DFT results

Ba4SO3 [Cmce] / r²SCAN / ΔE_f -2.6 eV/atom
AlInPSb [P3m1] / LAK (remark: doubtful: it includes the strain energy of another functional's geometry) / ΔE_f -0.4 eV/atom
VSn2 [P6222] / r²SCAN+rVV10 / ΔE_f 0.1 eV/atom
Br3Cs2F2I [I4mm] / r²SCAN+rVV10 / ΔE_f -1.7 eV/atom
BrISc [P2_1/m], sheet, layer count 1 / r²SCAN (remark: doubtful: it includes the strain energy of another functional's geometry) / ΔE_f -1.6 eV/atom
Nb-Mo compound NbMo2 [Fd-3m] / OFR2 / ΔE_f 0.1 eV/atom
TaV5Si2 (tantalum vanadium silicide) [P-4m2] / MS1 / ΔE_f -0.4 eV/atom
Mg-Ti-Ta compound MgTiTa [P4/nmm] / HSE (remark: doubtful: it includes the strain energy of another functional's geometry) / ΔE_f 0.1 eV/atom
La2Au3GaAl4 [P-4m2] / GGA-PBEsol / ΔE_f -0.8 eV/atom
Rb2WBr6 [Fm-3m] / MS-PBEl (remark: doubtful: it includes the strain energy of another functional's geometry) / ΔE_f -1.0 eV/atom [expt.: formation enthalpy -1106 kJ/mol (single crystal, 298 K)]
In4S2Se3Te [Pm] / r²SCAN+D4 / ΔE_f -0.6 eV/atom
Ca2Mg2Ag3Au5In4 [Cm] / PET-OMat-S (machine-learned potential) / ΔE_f -0.4 eV/atom
CoNiCu2 [R3m] / GGA-PBEsol / ΔE_f 0.0 eV/atom
NbVCo2 [P4/mmm] / N12 (remark: doubtful: it includes the strain energy of another functional's geometry) / ΔE_f -0.1 eV/atom
Y-Ir-Au compound Y4Ir3Au [P4/mmm] / r²SCAN / ΔE_f -0.9 eV/atom
F2O4Pb2Se [C2/c] / GGA-PBEsol / ΔE_f -1.4 eV/atom